First-principles data

| Compound | Symmetry | System | experiment | Functional | Remark | Result |
|---|---|---|---|---|---|---|
| monoclinic Al5P3As2 | No. 8 | at 2 GPa | - | mTASK | - | theoretical band-gap energy 2.57 eV |
| monoclinic CdRbClBr2 | No. 11 | (001)-plane biaxial strain: +1.5%, cell clamped out of plane | - | r2SCAN meta-GGA | - | theoretical band-gap energy 3.59 eV |
| rhombohedral Al4InP5 | No. 160 | at 3 GPa | - | PBEsol+D3 | - | mean atomic volume 20.6 Å³/atom |
| CrTiCoSi | F-43m | - | - | PBEsol+SOC | - | net spin moment 0.25 Bohr magnetons per atom |
| monoclinic SnCaAu2S3Te | No. 8 | - | - | r2SCAN meta-GGA | - | density 5.995 g/cm^3; mean distance to the closest neighbouring atom 2.461 Å; length of lattice vector a 8.991 Å; lattice parameter b 9.172 Å; unit-cell edge length c 6.803 Å; lattice parameter β (conventional cell) 129.9 ° |
| hexagonal zirconium disulphide (ZrS2) | No. 186 | - | ZrS2 (P-3m1): thermal conductivity = 2.22 W/(m K) | rVV10 | doubtful | average lattice thermal conductivity at 300 K 8.286 W/(m K); c-axis κ_lat at 300 K 2.463 W/(m K); isotropic average of the lattice thermal conductivity tensor at 300 K in the absence of isotopic disorder 8.406 W/(m K) |
| rhombohedral Sn3Pt3LaBa2 | No. 155 | - | - | DFT (PBEsol) | doubtful: the cell and its end members may not have kept one structure | mixing enthalpy with respect to P-6m2 BaPtSn and P-6m2 LaPtSn 35.28 meV/atom |
| cubic AgLaMgNa | No. 216 | - | - | PET-MAD-S 1.6 (machine-learned potential) | - | Voigt–Reuss–Hill shear modulus 11.42 GPa; polycrystalline Young's modulus (Hill) 30.78 GPa; elastic modulus C11 41.61 GPa; elastic modulus C12 29.66 GPa; elastic modulus C44 17.59 GPa; Poisson's ratio from the Hill-averaged bulk and shear moduli 0.347 |